First-principles data

## MoOCl4* → MoCl4* + O* on Mo(321) already carrying 7.2 × 10¹⁴ CH3/cm², lateral cell area: 1.11 nm²
rev-vdW-DF2 results
remark: the barrier may be too high, as the path starts above the reactants' lowest state; the layer rearranges into a higher form than its reference, and a lower one may exist; the search may have missed a lower arrangement of the layer
d(Mo–O) at the transition state for the bond being cleaved: 2.56 Å
magnitude of the imaginary vibrational wavenumber at the saddle point, slab kept rigid: 226 cm-1
q_Bader(ads) at the TS: -2.32 e
ΔE_ZPE‡ for the forward reaction: -0.05 eV

## splitting of surface-bound MoO2Br2 into adsorbed MoOBr2 and one oxygen adatom on the silicon-terminated (110) face of Mo3Si precovered with 14.8 hydrogen atoms per square nanometer, lateral cell area: 1.35 nm²
rev-vdW-DF2 results
remark: the barrier may be too high, as the path starts above the reactants' lowest state; the layer rearranges into a higher form than its reference, and a lower one may exist
d(Mo–O) at the transition state for the bond being cleaved: 2.47 Å
magnitude of the imaginary vibrational wavenumber at the saddle point, slab kept rigid: 212 cm-1
q_Bader(ads) at the TS: -2.67 e
ΔE_ZPE‡ for the forward reaction: -0.03 eV